DFT results

formula	symmetry	case	functional	remark	result
BaMgS2	Pmmn	-	LDA	-	ΔEf -1.89 eV atom⁻¹
WIn6O12	R-3	-3% biaxial strain in the (0001) plane	PBEsol	-	ΔE vs. the undeformed cell 18.83 meV atom⁻¹; mean biaxial stress (tension positive) -8.489 GPa
ZnHg2Be3Se6	P3m1	-	PBEsol	-	volume per atom 21.4 Å3/atom
Ga2Se2S	Cm	-	optB88-vdW	doubtful: it includes the strain energy of another functional's geometry	alloy formation enthalpy from the Cm parent compounds Ga2S3 and Ga2Se3 6.199 meV atom⁻¹